Calculated properties

- triclinic C₁₀H₁₆Br₃HgN (P1̄, no. 2): r²SCAN+rVV10 field gradient Vzz (N) 0.108 ×10²¹ V/m², field gradient's asymmetry (N) 0.11, quadrupole coupling size (N) 0.053 MHz, highest NQR line (N) 0.042 MHz
- trigonal Fr₃Cl₂F (P3̄m1, no. 164): r²SCAN+rVV10 electron mass (in the ab plane) 0.35 m_e, electron mass (along c) 0.36 m_e
- Fe2TiSi (Fm-3m): r²SCAN + SOC valence split off energy 0.025 eV, valence spin splitting 0.00 meV, valence spin splitting coefficient α 0.00 eV Å, conduction spin splitting 0.00 meV, conduction spin splitting coefficient α 0.00 eV Å
- YScRuPd (F-43m): r2SCAN states at the Fermi level 0.37 per eV per atom